Computed values

We ran r²SCAN on RbCrH4 (R3m) and found that its formation energy is -0.14 eV per atom. When Li2MgCo3O8 (C2/m) is calculated with r²SCAN+U, the formation energy is -1.54 eV per atom. We ran r²SCAN+U on TiNi₄GeO₈ (F4̄3m) and found that its formation energy is -1.85 eV per atom. We ran PBE0 on ordered K₀.₅Na₀.₅N₃ (P2/m) and found that its formation energy is -0.01 eV per atom. We ran r²SCAN on BiLuBa₂O₆ (I4/m) and found that its formation energy is -2.68 eV per atom. When Mg₂PI (R3̄m) is calculated with r²SCAN+rVV10, the formation energy is -0.90 eV per atom. When CrHfSi (Pnma) (no spin) is calculated with r²SCAN, the formation energy is -0.54 eV per atom. When Mn₂Cl₅ (Cc) is calculated with r²SCAN+U+rVV10, the formation energy is -1.37 eV per atom. We ran r²SCAN+D4 on HIO₃ (P2₁2₁2₁) and found that its formation energy is -0.51 eV per atom. Experiment gives it a formation enthalpy of -230.1 kJ/mol (single crystal, 298 K). We ran r²SCAN on AcOBr (P4/nmm) and found that its formation energy is -3.31 eV per atom. When Ru₂ErGe₂ (I4/mmm) is calculated with GGA-PBE, the formation energy is -0.61 eV per atom. We ran r²SCAN on RuSrGeF (P4/nmm) and found that its formation energy is -1.86 eV per atom. When InRbO₂ (R3̄m) is calculated with r²SCAN+rVV10, the formation energy is -1.81 eV per atom. When ScLiS₂ (Pmmn) is calculated with r²SCANh, the formation energy is -2.04 eV per atom. When Li₂AsF₅ (P4₂) is calculated with GGA-PBE, the formation energy is -2.48 eV per atom. We ran GGA-PBE on CrV₂Si (P4₂/mmc) and found that its formation energy is -0.47 eV per atom.